Computed values

compound, system, method, remark, average bond length for the stretching mode [Å]
clean Si(001)-2×1, "band of the P-H stretch of PH2 bonded to Si (2 modes per cell) at the reacting site after the step PH3(g) → PH2* + H* (at the two atoms of one dimer (bare Si and bare C)), 2.4 nm² cell", DFT-PBEsol, the product may have lower forms, 1.438
OH-terminated α-cristobalite SiO2(101) with 4.9 single Si-OH groups per nm², "band of the symmetric Si-O stretch of O bonded to two Si (mixed with the motion of the slab's own bonds; skeletal bend at Si bonded to C and three O; one mode per cell) at the reacting site after the step O-H* + SiPh(OMe)3 → O-SiPh(OMe)2* + MeOH, slab model with a cell area of 1.6 nm²", DFT-PBEsol, the product may have lower forms, 1.622